r2SCAN+U gives zircon-type ScVO4 a net magnetic moment μ of 0.0 μ_B/atom. HSE06 predicts that orthorhombic CaInON [Pca21, no. 29] has a net magnetic moment μ of 0.0 μ_B/atom. r2SCAN predicts that rhombohedral Hf2ZnAl3 [R-3m, no. 166] has a net magnetic moment μ of 0.0 μ_B/atom. r2SCAN+rVV10 predicts that CdGeP2 chalcopyrite has a net magnetic moment μ of 0.0 μ_B/atom. r2SCAN gives tetragonal Mn7ZnN2 [P4/mmm, no. 123] a net magnetic moment μ of 1.2 μ_B/atom. r2SCAN+rVV10 predicts that trigonal CaCdSeS [P3m1, no. 156] has a net magnetic moment μ of 0.0 μ_B/atom. r2SCAN+U gives monoclinic CuV5O12 [C2/m, no. 12] a net magnetic moment μ of 0.2 μ_B/atom. r2SCAN gives trigonal Sr3ZnTa2O9 [P-3m1, no. 164] a net magnetic moment μ of 0.0 μ_B/atom. r2SCAN gives sulvanite-type Cu3VTe4 a net magnetic moment μ of 0.0 μ_B/atom. HSE06 gives monoclinic Al4GeO8 [C2/m, no. 12] a net magnetic moment μ of 0.0 μ_B/atom. r2SCAN+rVV10 gives orthorhombic Sb5Se [Imm2, no. 44] a net magnetic moment μ of 0.0 μ_B/atom. r2SCAN gives tetragonal Ca4SbAsO [I4mm, no. 107] a net magnetic moment μ of 0.0 μ_B/atom. r2SCAN gives orthorhombic Ca5Ga6O14 [Cmc21, no. 36] a net magnetic moment μ of 0.0 μ_B/atom. r2SCAN gives hexagonal FeNb3Se6 [P6322, no. 182] a net magnetic moment μ of 0.0 μ_B/atom. r2SCANh gives Tb2HgO4 [C2/m] (remark: 4f moments left out) a net magnetic moment μ of 0.0 μ_B/atom. r2SCAN+rVV10 predicts that tetragonal CuZn2AlTe4 [I-4, no. 82] has a net magnetic moment μ of 0.0 μ_B/atom. r2SCAN+rVV10 predicts that monoclinic Lu3Se2S2 [C2/m, no. 12] has a net magnetic moment μ of 0.0 μ_B/atom. r2SCAN predicts that SrCdF4 [I41/a] has a net magnetic moment μ of 0.0 μ_B/atom. r2SCAN+rVV10 predicts that Sr2ScGaO5 [Ima2] has a net magnetic moment μ of 0.0 μ_B/atom. r2SCAN+rVV10 predicts that trigonal FeHfI6 [P-31c, no. 163] (remark: the magnetic order is undecided) has a net magnetic moment μ of 0.0 μ_B/atom. r2SCAN predicts that tetragonal Ga2SiTe [P-4m2, no. 115] has a net magnetic moment μ of 0.0 μ_B/atom. r2SCAN0 predicts that orthorhombic SrDy2O4 [Pnma, no. 62] (remark: 4f moments left out) has a net magnetic moment μ of 0.0 μ_B/atom. r2SCAN+rVV10 gives monoclinic In2Te2Se [Cc, no. 9] a net magnetic moment μ of 0.0 μ_B/atom. r2SCAN predicts that cubic ZrRu3B [Pm-3m, no. 221] has a net magnetic moment μ of 0.0 μ_B/atom.